Computed values

| crystal | symmetry | system | functional | result |
|---|---|---|---|---|
| brownmillerite-type C2A | - | - | DD-RSH-CAM | theoretical widest gap in the density of states around E_F 7.218 eV; theoretical energy separation between the highest filled and lowest empty states 7.218 eV |
| orthorhombic In3Al2N2P3 | Imm2, No. 44 | (010) face, 7.7 Å film | HSE | theoretical E_gap 1.11 eV |